Calculated properties

formula & space group & method & calculated band gap [eV] \\
\hline
PaSc$_{2}$Fe$_{2}$ & Immm, no. 71 & r2SCAN & 0.00 \\